## SiH2N(CH3)2(a) → N(CH3)2(a) + SiH2(a) at the Si-terminated Mo5Si3(110) surface
harmonic transition-state theory on RPBE//rev-vdW-DF2 results
base-10 logarithm of the forward reaction rate constant in s⁻¹ at 200 °C: 1.8
base-10 logarithm of the forward reaction rate constant in s⁻¹ at 300 °C: 3.7
base-10 logarithm of the forward reaction rate constant in s⁻¹ at 400 °C: 5.0
log10 of the reverse rate coefficient in s⁻¹ per surface site at 300 °C, for unit coverages of the reacting species: 5.5